- Ta3Mo (space group Pmma), (100) surface, 9.2 Å film: vdW-DF-cx DOS within ~0.2 eV of E_F 1.060 states/eV per atom
- VIr2Zn (space group P4/mmm, #123), (110) surface plane, slab thickness = 5.9 Å: r²SCAN (remark: doubtful) DOS within ~0.2 eV of E_F 0.839 states/eV per atom
- La2Rh2In3 (space group C2/m, #12), (100) surface plane, slab thickness = 4.7 Å: r²SCAN+SOC DOS within ~0.2 eV of E_F 0.731 states/eV per atom
- WRuO4 (space group Cmmm), (100) surface, 10.2 Å film: GGA-PBEsol DOS within ~0.2 eV of E_F 0.606 states/eV per atom
- PtAgCu5Al (space group R3m, #160): vdW-DF-C09 DOS within ~0.2 eV of E_F 0.348 states/eV per atom
- V3Ag2 (space group I4/mmm), (110) surface, 8.5 Å film: BEEF-vdW DOS within ~0.2 eV of E_F 0.842 states/eV per atom
- NbFe2Te3 (space group P2_1/m, #11), 2D sheet, number of layers: 2: DFT-LDA DOS within ~0.2 eV of E_F 0.554 states/eV per atom, near-E_F spin polarization -18.98 %, maximum site-projected spin moment 2.293 μ_B
- La2IrPd (space group Fm-3m, #225): rev-vdW-DF2 DOS within ~0.2 eV of E_F 0.646 states/eV per atom, average v_F 5.368 10⁵ m/s
- MgZrRuRh (space group F-43m, #216), (110) surface plane, slab thickness = 4.5 Å: HSE03 DOS within ~0.2 eV of E_F 0.660 states/eV per atom
- BaAgCuSb2, (100)-oriented film, ca. 7 Å thick, in the ordered crystal's own setting, outermost Cu sites occupied by Li: GGA-PBEsol DOS within ~0.2 eV of E_F 0.471 states/eV per atom
- KZrTe2, (11-20)-oriented film, ca. 8 Å thick, in the ordered crystal's own setting, outermost K sites occupied by Cs: HSE DOS within ~0.2 eV of E_F 0.381 states/eV per atom
- NbW2S3Te3 (space group Cm, #8), 2D sheet, 1 layer thick: r²SCAN DOS within ~0.2 eV of E_F 0.403 states/eV per atom
- Pd2Au3In2, (100)-oriented film, ca. 9 Å thick, in the ordered crystal's own setting, outermost Pd sites occupied by Sn: mBEEF (remark: doubtful) DOS within ~0.2 eV of E_F 0.389 states/eV per atom
- V2RhC (space group R3m, #160), (11-20) surface plane, slab thickness = 5.7 Å: BEEF-vdW DOS within ~0.2 eV of E_F 0.979 states/eV per atom
- Pt8Ag (space group P-31m, #162), (0001) surface plane, slab thickness = 13.6 Å: r²SCAN+rVV10 (remark: doubtful) DOS within ~0.2 eV of E_F 1.498 states/eV per atom
- PtB (space group P-3m1, #164): r²SCAN+SOC DOS within ~0.2 eV of E_F 0.086 states/eV per atom